Q: What does HSE give for the complex formed by a Li-on-Ga substitution and an In-on-Ga substitution (Li_Ga–In_Ga) in β-Ga2O3 in C2/m (charge -1, spin 1/2, on the Ga site with 4 O at a mean 1.84 Å and the Ga site with 6 O at a mean 2.00 Å, about C1 symmetry, nucleus: Ga with 6 O at 1.84 to 2.12 Å, 4.21 Å from the atom with the most spin) (remark: the isotropic part lacks core polarization)?
A: The isotropic hyperfine parameter a(⁶⁹Ga) is -7.05 MHz and the ⁶⁹Ga anisotropic hyperfine parameter b (A∥ = a + 2b) is 0.39 MHz.

Q: What does r2SCAN on HSE06 geometries give for the complex formed by interstitial Li and a Cd-on-Ga substitution (Li_i–Cd_Ga) in GaN (charge +1, spin 1/2, about Cs symmetry, nucleus: Ga with 4 N at 1.94 to 1.95 Å, 1.95 Å from the atom with the most spin) (remark: the isotropic part lacks core polarization; in a test radical the isotropic part was over 25% off the all-electron value)?
A: The isotropic hyperfine parameter a(⁶⁹Ga) is -61.2 MHz and the ⁶⁹Ga anisotropic hyperfine parameter b (A∥ = a + 2b) is 1.44 MHz.